Relaxed structures from a DFT study of O on Si's site at the perfect screw dislocation in Si (Fd-3m)

They can include metastable forms and reference structures, such as a clean host or a free molecule. Learned potentials proposed many of the starting structures, and made any amorphous part.

The defect in the dipole's cell (OSi575), relaxed in r2SCAN:
576
Lattice="20.3435 -18.8596 1.9249 19.8426 18.8596 -1.9245 0 0 15.3992" pbc="T T T"
Si 28.892 9.82 -0.943
Si 13.282 8.97 -0.711
Si 26.661 9.072 -0.722
Si 13.278 6.614 -0.637
Si 15.502 9.775 -0.561
Si 24.41 13.009 -0.566
Si 17.768 5.877 -0.465
Si 24.45 5.92 -0.524
Si 19.975 9.039 -0.493
Si 22.197 9.843 -0.529
Si 15.498 12.134 -0.529
Si 22.187 12.203 -0.478
Si 19.987 6.682 -0.45
Si 17.717 12.934 -0.445
Si 17.799 3.522 -0.324
Si 17.692 15.289 -0.311
Si 19.903 16.105 -0.284
Si 13.575 -0.45 0.047
Si 15.742 0.365 -0.033
Si 39.036 0.386 0.025
Si 19.832 18.456 -0.029
Si 5.587 0.443 0.086
Si 32.226 0.391 0.133
O 30.607 -0.071 0.16
Si 24.68 -3.497 0.368
Si 13.507 -2.809 0.358
Si 5.484 2.788 0.36
Si 34.529 3.494 0.431
Si 26.92 -2.706 0.495
Si 29.098 0.58 0.505
Si 11.32 -3.698 0.647
Si 32.299 2.728 0.596
Si 7.717 3.513 0.605
Si 11.308 -6.016 0.725
Si 7.711 5.89 0.693
Si 29.146 -6.629 0.79
Si 30.021 6.684 0.871
Si 9.924 9.034 0.939
Si 30.024 9.041 0.937
Si 31.288 -3.305 1.04
Si 9.926 6.666 1.031
Si 9.055 -6.681 1.053
Si 31.328 -5.754 1.072
Si 12.148 9.815 1.138
Si 27.773 6.005 1.186
Si 25.549 9.849 1.25
Si 12.206 2.679 1.343
Si 27.768 3.684 1.277
Si 14.412 5.844 1.331
Si 25.544 12.215 1.31
Si 6.758 -2.663 1.385
Si 16.634 6.647 1.432
Si 23.332 6.704 1.41
Si 16.626 9.004 1.38
Si 23.322 9.063 1.379
Si 18.847 9.806 1.431
Si 14.368 12.931 1.373
Si 4.539 -3.486 1.509
Si 33.553 -2.757 1.505
Si 25.592 2.785 1.534
Si 14.428 3.487 1.484
Si 21.112 5.902 1.482
Si 18.835 12.162 1.475
Si 21.053 12.968 1.47
Si 10.284 -0.546 1.605
Si 18.928 2.736 1.634
Si 21.142 3.545 1.613
Si 21.021 15.322 1.613
Si 25.631 0.421 1.794
Si 16.795 -0.429 1.948
Si 23.43 -0.377 1.884
Si 33.504 -0.422 1.915
Si 2.183 0.415 1.918
Si 12.406 0.356 1.88
Si 19.006 0.386 1.896
Si 6.667 -0.338 2.033
Si 35.718 0.383 1.958
Si 19.148 -16.122 2.197
Si 21.361 -15.306 2.211
Si 21.3 -3.533 2.191
Si 16.839 -2.781 2.179
Si 23.517 -2.721 2.227
Si 21.345 -12.951 2.336
Si 19.098 -6.694 2.332
Si 21.318 -5.888 2.336
Si 14.625 -3.584 2.288
Si 35.663 2.724 2.301
Si 4.356 3.574 2.286
Si 16.884 -12.211 2.387
Si 23.565 -12.147 2.405
Si 16.88 -9.853 2.43
Si 23.568 -9.788 2.432
Si 19.102 -9.051 2.381
Si 14.635 -5.938 2.421
Si 14.66 -13.005 2.488
Si 25.798 -6.623 2.493
Si 28.064 -3.489 2.545
Si 10.153 -2.77 2.515
Si 12.417 -9.082 2.635
Si 25.788 -8.979 2.562
Si 12.419 -6.734 2.637
Si 31.149 3.534 2.625
Si 28.034 -5.855 2.672
Si 8.811 2.869 2.652
Si 31.152 5.888 2.737
Si 8.704 0.563 2.932
Si 28.894 9.836 2.917
Si 32.482 -6.671 3.02
Si 7.933 -5.863 3.045
Si 28.811 0.628 2.951
Si 11.058 5.855 3.024
Si 30.268 -2.709 3.119
Si 13.27 9.018 3.118
Si 7.943 -3.494 3.161
Si 28.902 2.927 3.159
Si 11.061 3.487 3.172
Si 13.28 6.649 3.202
Si 26.669 6.717 3.173
Si 26.665 9.075 3.156
Si 24.449 5.926 3.333
Si 15.499 9.788 3.283
Si 22.194 9.837 3.318
Si 15.488 12.146 3.313
Si 24.406 12.998 3.275
Si 34.691 -3.573 3.424
Si 17.761 5.87 3.381
Si 19.982 6.676 3.395
Si 19.972 9.033 3.354
Si 22.184 12.195 3.369
Si 17.709 12.943 3.404
Si 36.909 -2.777 3.548
Si 3.388 -2.719 3.492
Si 15.57 2.699 3.466
Si 17.788 3.513 3.519
Si 24.472 3.569 3.457
Si 17.68 15.299 3.539
Si 22.261 2.765 3.56
Si 19.894 16.107 3.571
Si 26.781 -0.326 3.749
Si 3.228 -0.379 3.834
Si 20.141 -0.399 3.839
Si 36.875 -0.427 3.825
Si 15.615 0.357 3.822
Si 22.346 0.413 3.8
Si 13.387 -0.456 3.927
Si 5.396 0.435 3.906
Si 32.511 0.373 3.943
Si 39.078 0.386 3.861
Si 19.817 18.456 3.858
Si 22.488 -16.094 4.109
Si 17.963 -3.563 4.117
Si 20.178 -2.751 4.087
Si 18.036 -15.335 4.16
Si 24.651 -3.483 4.218
Si 13.492 -2.8 4.206
Si 30.391 -0.533 4.187
Si 5.467 2.793 4.212
Si 18.011 -12.979 4.29
Si 24.686 -12.932 4.332
Si 20.231 -12.175 4.273
Si 20.225 -9.818 4.308
Si 22.447 -9.014 4.343
Si 15.761 -6.718 4.333
Si 22.444 -6.655 4.286
Si 17.981 -5.918 4.251
Si 26.872 -2.664 4.324
Si 34.523 3.501 4.286
Si 15.763 -9.074 4.371
Si 24.667 -5.847 4.374
Si 32.302 2.699 4.438
Si 13.543 -12.223 4.46
Si 26.909 -12.15 4.497
Si 13.544 -9.873 4.515
Si 26.911 -9.795 4.503
Si 11.259 -3.521 4.461
Si 7.654 3.683 4.491
Si 11.267 -5.895 4.561
Si 7.667 6.001 4.559
Si 29.141 -9.042 4.741
Si 29.149 -6.684 4.658
Si 30.016 6.675 4.725
Si 9.928 9.019 4.796
Si 30.02 9.033 4.787
Si 9.05 -6.661 4.912
Si 9.921 6.663 4.879
Si 31.399 -6.003 4.962
Si 31.42 -3.681 4.988
Si 12.16 9.766 5.029
Si 27.799 5.912 5.071
Si 25.534 9.87 5.103
Si 6.766 -2.695 5.207
Si 12.216 2.652 5.219
Si 27.806 3.547 5.188
Si 14.408 5.84 5.171
Si 16.623 9.004 5.226
Si 23.315 9.064 5.229
Si 25.53 12.225 5.165
Si 14.378 12.912 5.24
Si 4.544 -3.504 5.348
Si 14.436 3.475 5.333
Si 21.103 5.905 5.33
Si 16.633 6.644 5.281
Si 23.322 6.707 5.261
Si 18.847 9.806 5.278
Si 18.835 12.165 5.321
Si 21.057 12.971 5.319
Si 33.596 -2.805 5.37
Si 25.583 2.793 5.397
Si 8.683 0.531 5.456
Si 18.916 2.737 5.478
Si 21.128 3.549 5.459
Si 21.026 15.328 5.46
Si 6.562 -0.372 5.741
Si 16.795 -0.431 5.746
Si 18.991 0.385 5.712
Si 25.688 0.447 5.678
Si 33.662 -0.455 5.763
Si 23.469 -0.371 5.76
Si 2.183 0.411 5.823
Si 35.823 0.363 5.811
Si 12.306 0.326 5.873
Si 19.164 -16.123 6.046
Si 21.295 -3.529 6.047
Si 16.83 -2.781 6.016
Si 21.375 -15.315 6.059
Si 14.619 -3.589 6.131
Si 23.512 -2.717 6.09
Si 35.673 2.705 6.139
Si 4.352 3.569 6.144
Si 21.352 -12.959 6.186
Si 16.886 -12.205 6.24
Si 19.102 -9.047 6.233
Si 19.096 -6.691 6.186
Si 21.316 -5.886 6.188
Si 14.664 -13.003 6.347
Si 23.571 -12.157 6.255
Si 16.881 -9.849 6.283
Si 23.565 -9.801 6.281
Si 25.785 -6.66 6.335
Si 14.635 -5.943 6.262
Si 25.791 -9.021 6.406
Si 12.411 -6.723 6.439
Si 28.005 -3.512 6.36
Si 8.818 2.754 6.359
Si 12.409 -9.079 6.459
Si 28.009 -5.877 6.511
Si 10.163 -2.879 6.509
Si 31.123 3.485 6.476
Si 31.135 5.855 6.582
Si 30.361 -0.59 6.681
Si 30.259 -2.905 6.838
Si 10.269 -0.573 6.781
Si 28.89 9.824 6.765
Si 32.508 -6.746 6.944
Si 7.917 -5.859 6.905
Si 11.041 5.844 6.872
Si 7.914 -3.493 7.04
Si 11.029 3.477 6.997
Si 26.653 6.733 6.995
Si 13.286 8.959 6.98
Si 26.656 9.08 6.99
Si 28.921 2.746 7.112
Si 13.28 6.606 7.056
Si 15.502 9.773 7.139
Si 24.409 13.007 7.136
Si 17.767 5.877 7.233
Si 24.439 5.93 7.181
Si 19.987 6.681 7.25
Si 19.973 9.038 7.206
Si 22.196 9.842 7.171
Si 15.497 12.132 7.173
Si 22.185 12.201 7.222
Si 34.705 -3.593 7.295
Si 3.403 -2.722 7.336
Si 15.586 2.711 7.325
Si 24.452 3.576 7.31
Si 17.715 12.934 7.258
Si 36.912 -2.784 7.417
Si 22.241 2.768 7.405
Si 17.8 3.522 7.375
Si 17.687 15.29 7.396
Si 19.897 16.104 7.422
Si 32.378 0.309 7.627
Si 22.286 0.415 7.629
Si 3.35 -0.379 7.701
Si 13.58 -0.448 7.745
Si 20.083 -0.402 7.678
Si 26.667 -0.381 7.716
Si 36.845 -0.439 7.731
Si 15.749 0.368 7.663
Si 39.037 0.381 7.741
Si 19.808 18.453 7.697
Si 5.58 0.438 7.791
Si 20.153 -2.753 7.933
Si 22.482 -16.095 7.974
Si 18.039 -15.338 8.005
Si 17.943 -3.563 7.963
Si 28.788 0.512 8.01
Si 18.012 -12.984 8.137
Si 20.23 -12.181 8.119
Si 22.434 -6.668 8.135
Si 17.967 -5.92 8.101
Si 24.639 -3.514 8.068
Si 13.509 -2.807 8.058
Si 5.479 2.783 8.063
Si 34.519 3.469 8.119
Si 24.685 -12.936 8.193
Si 20.222 -9.826 8.156
Si 15.753 -9.079 8.223
Si 22.442 -9.024 8.191
Si 15.747 -6.722 8.185
Si 24.656 -5.873 8.219
Si 26.859 -2.714 8.195
Si 32.303 2.642 8.25
Si 13.524 -12.225 8.309
Si 11.322 -3.696 8.347
Si 7.713 3.505 8.307
Si 26.901 -12.138 8.396
Si 13.524 -9.861 8.362
Si 26.903 -9.79 8.38
Si 11.308 -6.015 8.426
Si 7.707 5.879 8.396
Si 29.137 -6.691 8.501
Si 29.139 -9.05 8.592
Si 30.015 6.668 8.572
Si 9.923 9.009 8.648
Si 30.022 9.03 8.638
Si 9.923 6.647 8.736
Si 9.055 -6.677 8.756
Si 31.365 -5.955 8.821
Si 31.375 -3.603 8.832
Si 27.77 5.983 8.899
Si 12.162 9.743 8.862
Si 12.206 2.68 9.044
Si 27.765 3.655 8.989
Si 14.411 5.847 9.034
Si 25.546 9.852 8.959
Si 25.543 12.217 9.014
Si 6.758 -2.663 9.085
Si 16.635 6.645 9.133
Si 23.329 6.705 9.119
Si 16.625 9.002 9.082
Si 23.319 9.064 9.083
Si 18.846 9.805 9.131
Si 14.37 12.911 9.087
Si 4.538 -3.488 9.209
Si 33.568 -2.814 9.22
Si 25.569 2.789 9.236
Si 14.429 3.489 9.185
Si 21.109 5.902 9.186
Si 18.835 12.161 9.176
Si 21.053 12.966 9.171
Si 10.288 -0.545 9.304
Si 18.925 2.736 9.338
Si 21.139 3.545 9.322
Si 21.021 15.321 9.314
Si 25.492 0.432 9.538
Si 33.41 -0.479 9.593
Si 23.332 -0.385 9.609
Si 2.165 0.411 9.632
Si 12.411 0.357 9.579
Si 19.006 0.386 9.607
Si 16.795 -0.427 9.653
Si 6.669 -0.339 9.734
Si 35.643 0.345 9.663
Si 19.146 -16.127 9.903
Si 21.358 -15.312 9.914
Si 21.269 -3.544 9.889
Si 16.838 -2.781 9.881
Si 23.474 -2.73 9.921
Si 21.34 -12.958 10.039
Si 19.087 -6.703 10.033
Si 21.304 -5.898 10.036
Si 14.624 -3.586 9.989
Si 35.635 2.693 9.998
Si 4.35 3.568 9.99
Si 16.878 -12.222 10.086
Si 23.558 -12.158 10.106
Si 16.874 -9.863 10.13
Si 23.556 -9.803 10.132
Si 19.095 -9.06 10.081
Si 14.634 -5.941 10.122
Si 14.655 -13.027 10.183
Si 25.774 -6.653 10.189
Si 28.009 -3.546 10.222
Si 10.154 -2.768 10.214
Si 12.414 -9.089 10.336
Si 25.775 -9.003 10.261
Si 12.418 -6.739 10.337
Si 31.147 3.468 10.289
Si 28.007 -5.901 10.362
Si 8.811 2.868 10.353
Si 31.15 5.838 10.421
Si 28.824 0.471 10.557
Si 8.707 0.562 10.632
Si 28.893 9.833 10.614
Si 7.933 -5.86 10.746
Si 30.254 -2.912 10.739
Si 11.059 5.85 10.732
Si 32.51 -6.772 10.762
Si 28.921 2.796 10.822
Si 13.275 9.001 10.849
Si 7.944 -3.492 10.861
Si 11.061 3.484 10.876
Si 13.283 6.637 10.919
Si 26.674 6.704 10.881
Si 26.667 9.067 10.86
Si 24.45 5.923 11.04
Si 15.503 9.781 10.99
Si 22.193 9.837 11.02
Si 15.493 12.137 11.023
Si 24.406 13.001 10.976
Si 34.693 -3.589 11.148
Si 17.76 5.869 11.083
Si 19.981 6.676 11.099
Si 19.971 9.033 11.056
Si 22.185 12.195 11.07
Si 17.712 12.941 11.108
Si 3.388 -2.719 11.192
Si 15.57 2.7 11.169
Si 17.788 3.513 11.223
Si 24.478 3.566 11.172
Si 17.682 15.297 11.245
Si 36.902 -2.784 11.263
Si 22.265 2.763 11.269
Si 19.895 16.108 11.273
Si 26.754 -0.351 11.397
Si 3.231 -0.379 11.535
Si 15.615 0.358 11.526
Si 22.332 0.413 11.545
Si 19.812 18.457 11.55
Si 13.387 -0.456 11.629
Si 20.131 -0.4 11.563
Si 36.778 -0.437 11.563
Si 5.399 0.436 11.606
Si 39.011 0.377 11.582
Si 32.366 0.284 11.665
Si 22.481 -16.099 11.815
Si 17.959 -3.567 11.821
Si 20.173 -2.754 11.795
Si 30.321 -0.847 11.85
Si 18.013 -15.354 11.861
Si 24.609 -3.503 11.896
Si 13.493 -2.8 11.907
Si 5.468 2.794 11.913
Si 17.998 -12.996 11.99
Si 24.68 -12.938 12.034
Si 20.219 -12.187 11.973
Si 20.216 -9.829 12.008
Si 22.438 -9.025 12.043
Si 15.757 -6.726 12.034
Si 22.431 -6.667 11.985
Si 17.976 -5.923 11.953
Si 26.812 -2.68 11.982
Si 34.485 3.461 11.983
Si 15.756 -9.084 12.071
Si 24.651 -5.861 12.067
Si 32.257 2.645 12.133
Si 13.534 -12.247 12.154
Si 26.904 -12.159 12.199
Si 13.538 -9.891 12.214
Si 26.903 -9.806 12.203
Si 11.26 -3.522 12.161
Si 7.655 3.685 12.193
Si 11.267 -5.896 12.261
Si 7.668 6.004 12.261
Si 29.131 -9.059 12.442
Si 29.133 -6.706 12.354
Si 30.023 6.659 12.407
Si 9.927 9.027 12.502
Si 30.021 9.022 12.477
Si 9.05 -6.663 12.611
Si 31.41 -3.779 12.628
Si 9.921 6.669 12.583
Si 31.392 -6.084 12.675
Si 27.82 5.863 12.757
Si 12.154 9.782 12.751
Si 25.534 9.871 12.799
Si 6.768 -2.694 12.906
Si 12.216 2.65 12.921
Si 27.849 3.478 12.868
Si 14.41 5.835 12.883
Si 16.626 9.001 12.931
Si 23.316 9.064 12.931
Si 25.531 12.226 12.863
Si 14.376 12.916 12.943
Si 4.546 -3.502 13.047
Si 14.436 3.472 13.039
Si 21.104 5.904 13.033
Si 16.634 6.642 12.984
Si 23.323 6.706 12.964
Si 18.849 9.805 12.98
Si 18.84 12.163 13.022
Si 21.06 12.972 13.018
Si 33.549 -2.83 13.077
Si 25.616 2.766 13.096
Si 8.687 0.532 13.154
Si 18.919 2.736 13.182
Si 21.132 3.549 13.165
Si 21.032 15.329 13.158
Si 6.567 -0.37 13.439
Si 18.986 0.385 13.429
Si 25.788 0.424 13.399
Si 16.792 -0.432 13.454
Si 23.533 -0.374 13.476
Si 2.18 0.415 13.517
Si 33.441 -0.485 13.558
Si 12.304 0.325 13.574
Si 35.664 0.333 13.565
Si 19.144 -16.13 13.75
Si 16.831 -2.783 13.721
Si 21.361 -15.319 13.761
Si 14.619 -3.591 13.833
Si 21.303 -3.529 13.752
Si 23.525 -2.719 13.794
Si 35.637 2.688 13.846
Si 4.354 3.577 13.843
Si 21.347 -12.961 13.887
Si 16.871 -12.223 13.938
Si 19.096 -9.054 13.934
Si 19.096 -6.695 13.888
Si 21.317 -5.887 13.89
Si 14.647 -13.032 14.043
Si 23.569 -12.154 13.956
Si 16.874 -9.861 13.982
Si 23.567 -9.795 13.981
Si 25.795 -6.638 14.028
Si 14.634 -5.945 13.962
Si 27.985 -3.455 13.984
Si 25.796 -9.006 14.103
Si 12.41 -6.727 14.137
Si 8.82 2.755 14.059
Si 12.409 -9.085 14.155
Si 28.022 -5.835 14.195
Si 10.163 -2.88 14.208
Si 30.184 -2.597 14.164
Si 31.146 3.52 14.176
Si 31.145 5.881 14.277
Si 10.268 -0.574 14.481
Si 7.917 -5.859 14.603
Si 11.042 5.847 14.573
Si 32.496 -6.72 14.675
Si 7.914 -3.494 14.739
Si 11.03 3.48 14.697
Si 26.663 6.721 14.672
Si 28.977 2.748 14.829
Si 34.692 -3.589 14.998
Si 3.408 -2.719 15.033
Si 15.587 2.707 15.026
Si 24.474 3.563 15.003
Si 36.904 -2.783 15.116
Si 22.259 2.763 15.102
Si 22.324 0.41 15.33
Si 3.36 -0.375 15.389
Si 20.109 -0.401 15.38
Si 26.946 -0.377 15.401
Si 36.841 -0.435 15.413
Si 20.166 -2.752 15.638
Si 22.483 -16.091 15.671
Si 18.014 -15.352 15.706
Si 17.952 -3.561 15.666
Si 18.001 -12.993 15.837
Si 20.223 -12.184 15.818
Si 22.448 -6.659 15.835
Si 17.972 -5.916 15.802
Si 24.69 -12.925 15.892
Si 20.223 -9.825 15.855
Si 15.756 -9.074 15.921
Si 22.446 -9.018 15.89
Si 15.752 -6.718 15.884
Si 24.675 -5.856 15.919
Si 13.533 -12.216 16.006
Si 26.907 -12.119 16.094
Si 13.529 -9.853 16.06
Si 26.914 -9.764 16.078
Si 29.148 -9.004 16.288
